First-principles data

We ran r2SCAN+rVV10 on 4H-SiC(0001), with one H on each top Si atom, after adsorbing 4.1 HCl per nm² (in-plane supercell area: 0.98 nm2) (remark: a rebuilt layer, which a real surface needn't reach; from a provisional projection; on the hexagonally stacked one of this polytype's two terraces) and found that its mean ICOHP of the intact back bonds to C before the modification (surface Si bonded to 1 Cl of the added atoms) is -7.02 eV and its mean ICOHP of the intact back bonds to C after the modification (surface Si bonded to 1 Cl of the added atoms) is -7.28 eV.